formula & space group & theory & result \\
\hline
monoclinic HgCd$_{2}$Cl$_{6}$ & C2/m & r²SCAN+rVV10 shifted to the HSE06 gap & refractive index at 589 nm for light polarized at 32° to a 1.92; refractive index n$_{b}$ at 589 nm 1.97; principal refractive index at 589 nm (axis inclined 43° to c) 1.97 \\
V(CO3)2 & P-1 & r²SCAN+U+rVV10 shifted to the HSE06 gap & principal refractive index at 589 nm (axis inclined 14° to c) 1.78; n(589 nm) at 56° from the b axis 2.16; refractive index at 589 nm for light polarized at 30° to a 2.34 \\
AgCl2F2 & P4/mbm & r²SCAN+rVV10 shifted to the HSE06 gap & index of refraction at 589 nm for light polarized perpendicular to the c-axis 3.42; c-axis refractive index at 589 nm 1.60 \\
CsNiAsF6 & C2 & r²SCAN+U shifted to the HSE06 gap & refractive index n$_{b}$ at 589 nm 1.52; RI (λ = 589 nm, ⊥ ab plane) 1.55; refractive index n$_{a}$ at 589 nm 1.59 \\